Within r2SCAN+rVV10, the reaction Ru(chd)(CO)3 → Ru(chd)(CO)2* + CO (Ru(chd)(CO)3 = tricarbonyl(1,3-cyclohexadiene)ruthenium) on amorphous WO3 with 4.1 OH per nm² (a model of tungsten's native oxide) (1.46 nm² cell) (remark: one patch of a glass that a learned potential made) is found to have a Ru–O separation at the saddle point for the bond that forms of 2.45 angstrom, a Ru–C separation at the saddle point for the bond that breaks of 2.93 angstrom and a lower bound on ν$_{imag}$ of the transition state of 69 cm-1.
The reaction Ru(acac)3 → Ru(acac)2* + acac* (Ru(acac)3 = tris(acetylacetonato)ruthenium) on clean (110) surface of tungsten (slab cell with a surface area of 1.48 nm²) was studied in r2SCAN+rVV10 (remark: a structure isn't fully relaxed), where its Ru-O interatomic distance at the TS geometry (shorter of two bonds broken in the reaction) equals 2.61 angstrom, its longer of the two scissile Ru–O bond lengths in the TS geometry equals 4.18 angstrom, its lower bound on ν$_{imag}$ of the transition state equals 278 cm-1 and its ZPE contribution to the energy of the transition state measured from the separated reactants equals -0.20 eV.